Within r2SCAN, NbO2 (I41/a) (-2.4% uniaxial strain along [001]) is found to have a strain energy Es of 6.436 meV atom⁻¹ and a tension-positive uniaxial stress of -7.175 GPa.
cubic CsTlF3 (Fm-3m, #225) was studied in PET-MAD-S 1.6 (machine-learned potential), where its atomic volume equals 22 Å3/atom.